Task: estimate the HSE06 result for pyrochlore Sm₂Tc₂O₇.
Answer: electronic contribution to the dielectric constant 5.31, index of refraction 2.31, optical anisotropy Δn 0.000, reflectance R (hν < Eg) 0.156 and optical polarizability 19.6 Å³ per formula unit

Task: estimate the HSE06 result for sodium gallate (NaGaO₂) (space group #33).
Answer: electronic contribution to the dielectric constant 2.76, index of refraction 1.66, optical anisotropy Δn 0.017, reflectance R (hν < Eg) 0.062 and optical polarizability 4.62 Å³ per formula unit